RPBE-D3//r2SCAN+rVV10 gives HNMe2 adsorbed on bare β-Si3N4(10-10) (intact molecule, surface coverage 0.76 nm^-2) (remark: not checked against measurements; a bond of the surface opens) an adsorption energy (negative if bound) of -2.54 eV.

r2SCAN molecular dynamics gives the recoil ejection of NH3 from the surface of GaN(0001) terminated by NH2 on 75 % and NH3 on 25 % of the top-layer Ga atoms (single 2.521 eV recoil event, entire NH3 fragment knocked perpendicularly away from the surface, initially held by 1 N–Ga bond with its N atom 0.55 Å lower than the highest atom, lateral cell area 1.05 nm², 0 K) (remark: may be off, as the trajectory didn't conserve energy well) a net spin moment inside the atomic spheres of the NH3 at 134.8 fs of 0.00 Bohr magnetons.

PBE0-D3(BJ)//ωB97X-D3(BJ) predicts that dissociative electron attachment to gas-phase Mo(CO)5(THF) yielding Mo(CO)5⁻ and tetrahydrofuran (thf: tetrahydrofuran) (remark: not checked against measurements) has a thermochemical threshold Eth(0 K) of -0.93 eV.

binary-encounter-Bethe (BEB) theory on G0W0 levels//ωB97X-D3(BJ) predicts that gaseous SiF(OMe)3 (name: fluorotrimethoxysilane) (remark: this method missed its lab check) has a total electron ionization (EI) cross-section maximum of 17.3 Å².

HISS predicts that a triply Si-backbonded Si dangling-bond defect with additional Br close to where HfO2 meets the (001) face of silicon (0.6 Å inside the Si from interface 1, where its top (001) surface meets HfO2) (remark: one site in one model; the site was built around H, so may be tight; a lower structure may be missing; not checked against measurements) has an energy of passivation with Br2 molecules as the source or sink of atoms (EF midway between the Si VBM and CBM, negative if exothermic) of -1.17 eV and an E(products) − E(reactants) for passivation by HBr yielding 1/2 H2, with εF at silicon midgap of -0.60 eV.

r2SCAN with half a core hole gives an O atom (neighbours Ga at 1.92 Å (which has 4 O), In at 2.03 Å (4 O), In at 2.11 Å (5 O), Zn at 2.38 Å (5 O)) in amorphous mixed oxide of indium, gallium and zinc in the atomic proportions 4:2:3 (quenched, defect-free, sample ID 6, 1 eV broadening applied, energy calibrant: measured ZnO peak) (remark: such values missed their lab check; a learned potential made the glass) an O K-edge onset energy (σ = 0.25 Mb) of 531.66 eV, a normalized first moment of the O K-edge XAS spectrum over 528–548 eV of 538.71 eV and a position of the only O K-edge absorption peak of 538.1 eV.

HSE06 predicts that C on O's site in a stack of amorphous HfO2 between TiN(001) electrodes (2.3 Å from the electrode's outer plane at interface 1, at a site bonded to 2 Hf + 1 Ti, 8.6×10¹³ per cm²) (remark: one site in one model; includes another atom's leaving its site; includes a wider rearrangement of the stack; another form of the defect shifts it differently; only its sign was checked against measurements) has a change in the barrier to electrons at the gate electrode (positive when the effective work function goes up) of 0.50 eV.

RPBE//r2SCAN+rVV10 gives the reaction O(surface) + 1/2 S2(g) → S(surface) + 1/2 O2(g) on initially bare α-MoO3(010), after replacing 0.8 O per nm² by S (1.29 nm² cell) (remark: not checked against measurements; the slab may be too thin) a ΔEr averaged over coverage from 0 to this value of 1.66 eV.

HSE06 predicts that C interstitial (C_i) near the interface, nitrided SiO2 on 4H-SiC polar faces (0.6 Å into the amorphous SiO2 from interface 2, the C face, (000-1), of 4H-SiC against nitrided SiO2, bonded to 2 C at charge +2, bonded to 1 C + 3 Si at charge -2) (remark: one site in one model; one charge is only metastable; includes a wider rearrangement of the stack; the defect moves or rebonds away from this site; not converged with the cell's size; its depth differs with its charge; this method missed its lab check; includes rebonding) has a Franck–Condon level for +2 → +1 above the valence band top of 4H-SiC of 1.62 eV, an E_relax after vertical transition (+2 → +1) of 3.04 eV and a mass-weighted structural difference between the equilibrium geometries in charge states +2 and +1 of 16.4 amu^½ Å.

HISS + one-dimensional multiphonon theory with HSE06 coupling predicts that an interstitial W atom (W_i) in monoclinic hafnium(IV) oxide in P2_1/c (M_tot = 1 μ_B at q = -3, M_tot = 0 μ_B at q = -4) (remark: one charge is never the lowest (negative U); the repulsion is overstated; such values missed their lab check badly, and real capture can be far faster) has a σn (direct multiphonon, 300 K, q = -3) of 6.4e-23 cm².

rev-vdW-DF2 gives a 4-atom Fe cluster on monolayer MoTe2 (lowest form found, unreacted with the surface) (remark: the same calculation in r2SCAN+rVV10 missed its lab check; an atom lies within the surface; includes the cost of raising sunken adatoms to the surface; rests on an intact structure that is metastable against reacting with the surface; a cluster changed between flat and heaped in this method; the flat form isn't level) a binding energy per atom relative to isolated adatoms (positive = bound) of -0.88 eV and an energy required to detach a single atom from the cluster onto the bare surface as an isolated adatom of -1.23 eV.

PBEsol on r2SCAN geometries gives substitutional Y on the Ru site in amorphous Ru50Zr50 (averaged over sites) (remark: not checked against measurements; a learned potential made the glass; only 1 site gave a value; sites were chosen for an easy hop of the host's atom) a migration barrier into a neighboring Ru vacancy of 0.20 eV.

HSE06-D3(BJ)//r2SCAN+rVV10 predicts that the reaction O-SnBr3* + NH3 → O-SnBr2(NH2)* + HBr (co-reactant's ligand exchange; following O-H* + SnBr4 → O-SnBr3* + HBr; the grafted Sn is bonded to one O of the surface) on (101) surface of α-cristobalite SiO2 with 4.9 Q³ silanols per nm² (simulation cell of area 1.63 nm²) has a calculated thin-slab band gap including surface states before the reaction of 4.89 eV, a slab HOMO energy vs. vacuum before reaction of -8.59 eV, a slab LUMO energy relative to vacuum before the reaction step of -3.70 eV, a calculated thin-slab Eg at the TS including surface states of 4.12 eV, a calculated band gap of the thin slab after the reaction step (surface states included, any gas-phase product removed) of 5.23 eV and a post-reaction HOMO level of the slab relative to E_vac (any gaseous by-product removed) of -8.32 eV.

r2SCAN on r2SCAN+rVV10 geometries gives a surface O atom (bonded to 2 Zr, and to Si of the adsorbate; level with the adsorbate-free surface's top heavy atom) beside reacted SiMe3Cl (split into C3H9Si (on O) and Cl (on Zr)) on fluorinated monoclinic ZrO2(001) with 7.5 × 10¹⁴ bridging F atoms/cm² (adsorbed at a surface density of 0.93 × 10¹⁴ per cm²) (remark: other products may be lower) a ground-state q_Bader(O) of -1.46 e and a QTAIM charge of O in the presence of the core hole, including the hole's charge of -0.89 e.

RPBE-D3//r2SCAN+rVV10 predicts that Si(OEt)4 adsorbed on bare wurtzite ZnO(10-10) (intact molecule, surface coverage 0.54 nm^-2) (remark: not checked against measurements) has an adsorption energy (negative if bound) of -2.62 eV.

r2SCAN+rVV10 predicts that an F atom (bonded to Ti, and to Mo of the surface; one of 3 alike) of intact adsorbed TiF4 on pristine Mo(110) (adsorbed at a surface density of 0.89 × 10¹⁴ per cm²) has a F-Ti bond distance of 1.95 Å, a F–Mo bond length to the surface of 2.12 Å and a perpendicular height above the outermost heavy atom of the adsorbate-free substrate of 2.2 Å.

HSE06 on r2SCAN geometries gives an O atom (bonded to 2 In, 1 Ga and 1 Zn; 2.75 Å from the defect) at interstitial H (charge -1; as H on metal; nearest metals In at 1.9 Å, In at 2.5 Å, In at 2.5 Å, Zn at 2.5 Å and Ga at 2.7 Å) in amorphous mixed oxide of indium, gallium and zinc in the atomic proportions 2:1:3 (remark: such values missed their lab check; a learned potential made the glass; usually not the lowest form at this charge) a ¹⁷O NMR quadrupolar coupling parameter C_Q of 2.44 MHz.

RPBE on r2SCAN+rVV10 geometries gives a short-circuited Mo(110)/Hf0.5Zr0.5O2(001)/Mo(110) capacitor with a polar Pca2_1 film (8 cation monolayers, ordered alloy, bcc Mo epitaxially strained to the film, abrupt interfaces, single domain, cubic fluorite reference for P, modified top interface (outermost cations all Sc, 1/2 O vacancies per outermost cation), P directed from the film into the top electrode) (remark: not checked against measurements; the film became distorted at an interface) an out-of-plane electric field E_film (negative if opposed to the polarization P) of -3.5 MV/cm.

r2SCAN+rVV10 predicts that the reaction Sb(CH3)3(g) → Sb(CH3)2* + CH3* (dissociative adsorption; Sb(CH3)2 goes to the As atom and CH3 to the In atom) at two bonded surface atoms (bare In and bare As) on clean InAs(110) (1.57 nm² cell) has a formed Sb-As bond length in the final state (FS) of 2.63 Å and a formed C-In bond length in the final state (FS) of 2.18 Å.

ωB97M-V with measured sublimation enthalpies and rev-vdW-DF2's formation energy of the solid predicts that the reaction TiI4(g) + 2 SiHCl3(g) + 2 H2(g) → TiSi(s) + SiCl4(g) + 2 HCl(g) + 4 HI(g) (remark: this method missed its lab check) has a reaction enthalpy at 298 K of 3.01 eV.

HSE06 on r2SCAN geometries gives silicon replacing carbon at the Shockley partial of 30° character in carbon in Fd-3m (Burgers vector 1/6⟨112⟩, line along ⟨110⟩, glide plane (111), core structure: glide set, with its core atoms paired along the line, one defect per 10.1 Å of line) (remark: not checked against measurements) a lowest-formation-energy charge state in the dislocation core, EF at midgap of 0.00 e, a most stable charge state in the bulk with the Fermi level at mid-gap of 0.00 e, a charge transition level ε(0/-1) at the dislocation core, relative to the bulk VBM of 3.96 eV and a charge transition level ε(-1/-2) at the dislocation core, relative to the bulk VBM of 3.97 eV.

rev-vdW-DF2 gives the band of the symmetric C-H stretch of CH3 bonded to N (one mode per cell) at the reacting site after the step SiMe3(NMe2) → SiMe3* + NMe2* on Ru(0001)-(2×2)-O (hcp hollow, 1/4 ML) (simulation cell of 1.0 nm²) (remark: not checked against measurements; the product may have lower forms) an IR intensity per cell from the dynamic dipole normal to the surface of 11 km/mol.

transition-state theory on RPBE//r2SCAN+rVV10 gives the etch step *AsH + HBr(g) → Br (on 1 In) + *AsH-H (HBr splitting its H-Br bond; once the site has reacted with 1 HBr) on bare (110)-oriented In0.5Ga0.5As substrate (in-plane cell area of 1.46 nm²) (remark: not checked against measurements; a barrierless path may exist; a lower path may exist; the alloy is an ordered stand-in) a log10 of the rate of passage through the TS in s⁻¹ per free site from the gas-phase reactant at 1 Torr and 250 °C of -2.7, a log10 of the rate of passage through the TS in s⁻¹ per free site from the gas-phase reactant at 1 Torr and 600 °C of -0.2 and a decadic logarithm of the barrier-crossing rate constant in s⁻¹ from the adsorbed state at 25 °C of 0.8.

r2SCAN predicts that a vacancy of O next to a vacancy of O in alpha-quartz GeO2 in P3121 (charge 0) (remark: the vacancy's electrons may be shared out unevenly) has an O Bader charge (one atom, 4.4 Å from the defect center) of -1.27 e and an O Bader charge (one atom, 5.1 Å from the defect center) of -1.27 e.